BNi₆Si₂ (P-62m), (10-10)-plane biaxial strain: +1.6%, cell clamped out of plane
functional: LDA
theoretical band gap: 0.0 eV

AsTaCl8 (P2)
functional: HSE06@PBE
theoretical band gap: 3.4 eV

AlPS₄ (P-42c), (001)-plane biaxial strain: +3%, cell clamped out of plane
functional: HSE06@PBE
theoretical band gap: 3.7 eV

InN₄Sc₃ (Cmmm), (001)-plane biaxial strain: +2.4%
functional: HSE06
theoretical band gap: 1.7 eV